crystal & space group & system & functional & N(E) within ~0.2 eV of E_F [states/eV per atom] & E_strained − E_unstrained [meV/atom] & shear stress [GPa] \\
\hline
Cu6GaSb & Pmm2 & +2.25% shear strain between [001] and [100] & r2SCAN meta-GGA & 0.259 & 0.988 & 1.129 \\